Simulation summary

* YbNbO4 in I41/amd: PET-OMat-S (machine-learned potential) (remark: without LO-TO splitting) highest zone-center phonon frequency 889 cm⁻¹
* AuSnSb in C2: HSE calculated band gap 0.0 eV
* Au₂BiSn in P3m1: SevenNet-l3i5 (machine-learned potential) elastic constant C44 11.63 GPa, Poisson's ratio (Hill average) 0.432, longitudinal speed of sound in a polycrystal 2.672 km/s, transverse speed of sound in a polycrystal 0.925 km/s, elastic Debye temperature 106.8 K
* C₂₆H₂₀N₂O₄Se₄ in C2/c, at the lattice parameters of C₂₆H₂₀N₂O₄S₄: HSE06+D3(BJ) calculated band gap 1.5 eV
* PbLaAgSe3 in P21/m, on the lattice of BaLaAgSe3: GGA-PBEsol median energy of the optical transitions 3.385 eV
* AgF₆LiV in P312: r²SCAN net magnetic moment 0.1 μB per atom
* GaO₆Y₃ in Cmc2₁, biaxial ε∥ = +2%, (001) plane: r²SCAN volume 14 Å³ per atom
* BaBiHgK in F-43m: TM volume 36 Å³ per atom
* CaCuAs in P4/nmm: r²SCAN density 5.078 g/cm³, mean distance to the nearest neighbour 2.708 Å, lattice constant a 4.166 Å, lattice constant c 6.729 Å, shortest distance from Cu to another atom 2.570 Å
* AlAuGeSe₄ in I-4, at the lattice parameters of AuAlSiSe₄: TASK calculated band gap 1.8 eV
* GeS₃Sn in P-31m: HSE density of states within about 0.2 eV of the Fermi level 0.314 states/eV per atom
* Se₂SnTa in P6₃/mmc: SevenNet-l3i5 (machine-learned potential) formation energy -0.6 eV per atom
* ordered GeS₀.₂Te₀.₈ in Imm2: r2SCAN+rVV10 calculated smallest direct gap 0.497 eV
* Lu₃N₂Y₃Zn₂ in R-3m: PET-OMat-S (machine-learned potential) volume 21 Å³ per atom
* InSc₂Se in R3m: GGA-PBEsol formation energy -1.0 eV per atom
* AgF₆TlV in F-43m, biaxial ε∥ = -3%, (111) plane: GGA-PBEsol (remark: doubtful: the average over energy may be far from the value at the Fermi level itself, and can even change the other way) density of states within about 0.2 eV of the Fermi level 0.912 states/eV per atom
* Pb5Hf3Ti2O15 in R3m, at 10 GPa: HSE change in volume -5.865 %
* GaNi₆Ti in P4/mmm, +1.8% [100]/[001] shear strain: r²SCAN mean distance to the nearest neighbour 2.478 Å, shortest distance from Ti to its first shell of neighbours 2.495 Å, longest distance from Ti to its first shell of neighbours 2.538 Å
* ordered YTa₀.₅Nb₀.₅Sn in P-4m2: HSE03 (remark: without LO-TO splitting) highest zone-center phonon frequency 211 cm⁻¹
* AsBeK₄P in R3m: PET-OMAD-S (machine-learned potential) elastic constant C44 2.92 GPa, Poisson's ratio (Hill average) 0.331, longitudinal speed of sound in a polycrystal 3.594 km/s, transverse speed of sound in a polycrystal 1.808 km/s, elastic Debye temperature 189.4 K
* BLa₂Pd₄Pt₂ in I4/mmm, biaxial ε∥ = +2%, (001) plane: PET-MAD-S 1.6 (machine-learned potential) energy relative to the unstrained cell 7.099 meV/atom, mean in-plane stress, positive in tension 3.172 GPa
* LuNO₂Zr in I2₁2₁2₁, at 8 GPa: DD-r2SCANH calculated band gap 3.9 eV
* CS2 in Cmce, at 0.5 GPa: DD-r2SCANH calculated smallest direct gap 5.279 eV, median energy of the optical transitions 6.723 eV
* As₂Cr in Pnnm, udud magnetic order: TM calculated band gap 0.0 eV
* Mn₆SnZn in Pm, at 8 GPa: HISS (remark: doubtful: the cells may be in different spin or electronic states, so their differences needn't come from the stated change) net magnetic moment 0.0 μB per atom
* AsB₂P in I-42d: GFN1-xTB (tight binding) elastic Debye temperature 788.0 K
* BaLaFeSnO6 in Pc: HSE (remark: not the ground state) mean distance from the Ba site to its 8 nearest neighbours 2.780 Å
* TiVCr2N4 in Pmm2: HSE (remark: doubtful) calculated band gap 0.0 eV
* ordered Ni₃Sn₀.₂₅Si₀.₇₅ in P4/mmm: r²SCAN density 8.612 g/cm³, mean distance to the nearest neighbour 2.443 Å, lattice constant a 3.532 Å, lattice constant c 14.02 Å, mean distance from the Sn site to its 12 nearest neighbours 2.586 Å
* Ni2HfGe2 in I4/mmm: SevenNet-l3i5 (machine-learned potential) formation energy -0.5 eV per atom
* ordered W₁.₅Mo₀.₅CuAl₅ in P4/mmm, biaxial ε∥ = -1%, (001) plane: HSE calculated band gap 0.0 eV
* ordered Hf₀.₅Zr₀.₅O₂ in P4/nmm: LAK calculated smallest direct gap 4.142 eV